cubic diamond (C), Be on a lattice site, q = +1, S = 3/2, approximately T$_{d}$ symmetry
functional: PBEsol on HSE06 geometries
remark: such values missed their lab check; not corrected for spin contamination; values under 150 MHz may be the supercell's
D$_{SS}$: 0.00 MHz
magnitude of the spin-spin contribution to the fine-structure parameter E: 0.00 MHz